DFT results

Formula; Symmetry; Theory; Remark; Maximum zone-center phonon frequency (no LO-TO splitting) [cm-1]
Ba4P3; Pbam, #55; r2SCAN+rVV10; without LO-TO splitting; 400